First-principles data

Formula & System & Method & Remark & Result \\
\hline
a free-standing (100) film of 7 cation layers cut from polar orthorhombic (Pca21) ZrO2 & polar axis c, bare & r2SCAN+rVV10 & not checked against measurements; the k-mesh can miss a band edge & electron affinity (from the bulk band edge, mean of both faces) 3.42 eV \\
a free-standing (110) film of 4 cation layers cut from polar orthorhombic (Pmn21) HfO2 & indexed on a 3.4 × 5.1 × 3.8 Å cell, bare & HSE06 on r2SCAN+rVV10 geometries & not checked against measurements; the k-mesh can miss a band edge & electron affinity (from the bulk band edge, mean of both faces) 2.45 eV \\
freestanding (010)-oriented nonpolar Pbcn Hf$_{0.5}$Zr$_{0.5}$O$_2$ thin film with a thickness of 2 cation layers & pristine surface, alternating planes of hafnium and zirconium, indexed using lattice parameters 4.9, 5.7 and 5.2 Å & r2SCAN+rVV10 & not checked against measurements; it may have no barrier to the lower form; only metastable; the k-mesh can miss a band edge & electron affinity (from the bulk band edge, face with the higher vacuum level) 0.53 eV; electron affinity (from the bulk band edge, face with the lower vacuum level) 0.24 eV \\
freestanding rutile-type TiO$_2$ (P42/mnm) nanosheet with (100) faces and a thickness of 6 cation layers & 2×2 cell, with 1 × (O replaced by 2 F) on each face per 54 Å² cell & r2SCAN+rVV10 & not checked against measurements; the k-mesh can miss a band edge & electron affinity (from the bulk band edge, face with the higher vacuum level) 5.68 eV; electron affinity (from the bulk band edge, face with the lower vacuum level) 5.64 eV \\